| Crystal | Space group | System | Method | Calculated bandgap energy [eV] | lab value |
|---|---|---|---|---|---|
| Al₃As₂Sb | I-4m2 | - | HSE06@PBE | 1.8 | - |
| Pt3S2Se4 | C2/m | (010) surface, 5.6 Å film | DFT (PBE) | 0.0 | - |
| cinnabar-type mercury selenide(10-10) surface | P3₁21 | slab thickness = 13.5 Å | HSE06@PBE | 1.8 | bulk HgSe (F-43m): band gap = 0.0 eV (zero-gap material) |
| Nb₂Zr₂Ba₃O₁₂ | R-3m | - | PBE0 | 4.2 | - |